Calculated properties

amorphous In-Zn oxide (In:Zn = 2:1), O atom (bonded to 2 In and 2 Zn; 3.78 Å from the defect) at an O vacancy (charge +2; the missing O was bonded to 3 In and 1 Zn; nearest metals Zn at 2.1 Å, In at 2.4 Å, In at 2.5 Å, In at 3.0 Å and Zn at 3.7 Å) | r2SCAN (remark: such values missed their lab check; a learned potential made the glass; includes a lasting rearrangement of the glass) | NQCC C_Q for ¹⁷O -3.10 MHz | quadrupolar asymmetry parameter ηQ 0.18
amorphous In-Ga oxide (In:Ga = 1:2), O atom (bonded to 1 In and 2 Ga; 3.50 Å from the defect) at an O vacancy (charge +2; the missing O was bonded to 1 In and 2 Ga; nearest metals In at 2.4 Å, Ga at 2.5 Å, Ga at 2.6 Å, Ga at 2.8 Å and Ga at 3.2 Å) | HSE06 on r²SCAN geometries (remark: such values missed their lab check; a learned potential made the glass; includes a lasting rearrangement of the glass) | NQCC C_Q for ¹⁷O 5.03 MHz
amorphous 2:1:3 indium-gallium-zinc oxide, O atom (bonded to 1 In and 2 Ga; 3.84 Å from the defect) at an O vacancy (charge 0; the missing O was bonded to 3 In and 1 Zn; nearest metals In at 2.2 Å, In at 2.3 Å, Zn at 2.4 Å, Zn at 3.2 Å and Zn at 3.2 Å) | LAK on r²SCAN geometries (remark: such values missed their lab check; a learned potential made the glass; it may ionize in a larger cell; includes a lasting rearrangement of the glass) | NQCC C_Q for ¹⁷O 4.98 MHz
amorphous InGaZnO4, O atom (bonded to 1 In, 1 Ga and 1 Zn; 3.53 Å from the defect) at an O vacancy with one H 2.7 Å away (charge -1; as H on metal; the missing O was bonded to 1 In and 3 Zn; the metals nearest to the vacant site are In at 1.4 Å, Zn at 2.2 Å, Zn at 2.4 Å, Zn at 3.0 Å and In at 3.2 Å) | HSE06 on r²SCAN geometries (remark: such values missed their lab check; a learned potential made the glass; metals trap two of the electrons, and in HSE06 such forms are almost never as stable as charge +1; includes a lasting rearrangement of the glass) | NQCC C_Q for ¹⁷O 4.20 MHz
amorphous Ga-Zn oxide (Ga:Zn = 1:1), O atom (bonded to 2 Ga and 1 Zn; 2.86 Å from the defect) at interstitial H (charge -1; as H on metal; nearest metals Zn at 1.7 Å, Zn at 1.8 Å, Ga at 3.0 Å, Ga at 3.1 Å and Ga at 3.1 Å) | LAK on r²SCAN geometries (remark: such values missed their lab check; a learned potential made the glass; usually not the lowest form at this charge) | NQCC C_Q for ¹⁷O 5.19 MHz
amorphous 3:1:1 indium-gallium-zinc oxide, O atom (bonded to 2 In and 1 Ga at 1.82 to 2.33 Å), non-defective cell, melt-quench realization 5 | r2SCAN (remark: such values missed their lab check; a learned potential made the glass) | NQCC C_Q for ¹⁷O 5.23 MHz | quadrupolar asymmetry parameter ηQ 0.23
amorphous In-Ga-Zn oxide (In:Ga:Zn = 1:1:2), O atom (bonded to 2 Ga and 2 Zn; 3.60 Å from the defect) at an O vacancy holding one H (charge +1; as H on metal; the missing O was bonded to 1 In and 2 Zn; nearest metals Zn at 1.9 Å, Zn at 1.9 Å, In at 2.8 Å, Ga at 3.2 Å and Ga at 3.4 Å) | r2SCAN (remark: such values missed their lab check; a learned potential made the glass) | NQCC C_Q for ¹⁷O -1.35 MHz | quadrupolar asymmetry parameter ηQ 0.57
amorphous 3:2:1 indium-gallium-zinc oxide, O atom (bonded to 2 In and 2 Ga; 2.72 Å from the defect) at an O vacancy holding one H (charge -1; as H on metal; the missing O was bonded to 2 In and 2 Ga; nearest metals Ga at 1.6 Å, Ga at 1.7 Å, In at 2.5 Å, In at 2.9 Å and In at 3.5 Å) | r2SCAN (remark: such values missed their lab check; a learned potential made the glass; metals trap two of the electrons, and in HSE06 such forms are almost never as stable as charge +1; includes a lasting rearrangement of the glass; the sign means little, as η is near 1) | NQCC C_Q for ¹⁷O 2.21 MHz | quadrupolar asymmetry parameter ηQ 0.96